Calculated properties

According to PET-OMat-S (machine-learned potential), Y₂NiPdSn in Imm2, #44 has a bulk modulus B0 of 88 GPa. According to PBEsol, Rh7Cd in Fm-3m has a bulk modulus B0 of 258 GPa. According to MACE-MPA-0 (machine-learned potential), YSc2GaC in P4/mmm has a bulk modulus B0 of 93 GPa. According to GFN1-xTB (tight binding), Be4HgTe5 in I-4m2 has a bulk modulus B0 of 79 GPa.